orthorhombic SrLa$_{4}$Al$_{4}$TiO$_{15}$ in Cmmm; r2SCAN meta-GGA; elastic modulus c$_{44}$ 157 GPa; elastic modulus c$_{55}$ 157 GPa; elastic modulus c$_{66}$ 108 GPa
monoclinic Ti$_{6}$Ir$_{5}$Pd in C2/m; r2SCAN meta-GGA; elastic modulus c$_{11}$ 375 GPa; elastic modulus c$_{12}$ 142 GPa; elastic modulus c$_{13}$ 176 GPa; elastic modulus c$_{22}$ 356 GPa; elastic modulus c$_{23}$ 166 GPa; elastic modulus c$_{33}$ 350 GPa